Computed values

## MoNbS4 (space group P-6m2), neutral Mo interstitial, 24-atom cell, from the pure elements
LDA results
remark: doubtful: it includes the strain energy of another functional's geometry
defect formation energy: -0.67 eV

## monoclinic SnSSe (space group Cm), two-dimensional (2D) nanosheet, 1 layer
r2SCAN+D3(BJ) results
cleavage energy: 0.29 J/m^2

## hexagonal Ge$_3$Si (space group P6$_3$mc), (10-10) slab, 13.7 Å film, hydrogen-capped
PBEsol results
IP: 4.31 eV

## monoclinic Mo$_2$TeS$_3$ (space group Cm), two-dimensional (2D) nanosheet, 1 layer
vdW-DF results
remark: doubtful
IP: 5.13 eV

## cubic gallium antimonide (GaSb) (space group Pa-3), (001) slab, 7.5 Å film
PBE results
IP: 4.40 eV
experiment: GaSb (F-43m): ionisation energy 4.76 eV

## PtSSe (space group P21/m), sheet, 2 layers
r2SCAN+D3(BJ) results
⟨d$_{NN}$⟩: 2.424 Å
thickness between the outermost atoms: 7.975 Å
average interlayer spacing: 5.330 Å

## tetradymite-type Bi$_2$Te$_2$Se, two-dimensional (2D) nanosheet, 2 layers
vdW-DF2 results
cleavage energy: 0.25 J/m^2

## trigonal Ga$_2$SeS (space group P3m1)
PBE+D3(BJ) results
atomic volume: 22.9 Å^3/atom